Calculated properties

[rev-vdW-DF2] MoO2Br2 adsorbed on Mo(110) precovered with 7.1 NH per nm², 1.12 nm² cell (remark: the layer rearranges into a higher form than its reference, and a lower one may exist; the layer has a lower arrangement that the search missed; the search may have missed a lower arrangement of the layer): shortest bond from adsorbate Mo to surface Mo = 2.40 Å, shortest Br-Mo distance (adsorbate Br, surface Mo) = 2.77 Å, shortest O-Mo distance (adsorbate O, surface Mo) = 2.08 Å, maximum Mo-Br bond length within the adsorbate = 2.65 Å, maximum Mo-O bond length within the adsorbate = 2.15 Å